Within PBEsol, RbIrS2 (space group P-3m1, trigonal) is found to have an elastic stiffness constant C13 of 39.76 GPa, an elastic stiffness constant C33 of 118.2 GPa, an elastic stiffness constant C44 of 31.73 GPa, an isotropic Poisson ratio (VRH) of 0.274, a longitudinal sound speed in the polycrystalline material of 4.435 km/s and a S-wave velocity of the polycrystalline material of 2.473 km/s.